First-principles data

PBEsol predicts that AlInSc2N4 in P2/m, No. 10 (+2.4% uniaxial strain along [100]) has a calculated min. direct gap of 1.557 eV.
HISS gives LuCo2Ge2 in I4/mmm a calculated band-gap energy of 0.0 eV.
r²SCAN+D3(BJ)-ATM gives ZnSiPSb in Cc, No. 9 a calculated band-gap energy of 1.1 eV.
GW (G0W0 from r²SCAN) gives Al3Ga2P4As in Imm2, No. 44 (at 2 GPa) a calculated band-gap energy of 2.2 eV.